DFT results

amorphous mixed oxide of indium, gallium and zinc in the atomic proportions 2:1:3, In atom (bonded to 4 O and 1 H; to 5 O without the defect; 2.08 Å from the defect) at an O vacancy holding one H (charge +1; as H on metal; the missing O was bonded to 3 In; nearest metals In at 2.1 Å, In at 2.2 Å, In at 2.6 Å, Ga at 2.7 Å and Ga at 3.2 Å) by HSE06 on r2SCAN geometries (remark: such values missed their lab check, which had only other elements; a learned potential made the glass) -> QCC C_Q for In-115 164 MHz
hydroxylated anatase TiO<sub>2</sub>(001) surface with a terminal OH density of 4.7 nm⁻², reaction O-H* + Ti(C5Me5)(OMe)3 → O-Ti(C5Me5)(OMe)2* + MeOH (first ligand exchange), 1.28 nm² cell by rev-vdW-DF2//r2SCAN+rVV10 (remark: r2SCAN+rVV10 missed its lab check on barriers; a lower path may exist) -> forward reaction barrier from the adsorbed state 0.51 eV, apparent barrier referenced to separated reactants -0.72 eV, activation energy of the reverse reaction starting from the adsorbed products 0.13 eV, overall energy barrier including desorption (largest rise from any state to a later one) 0.85 eV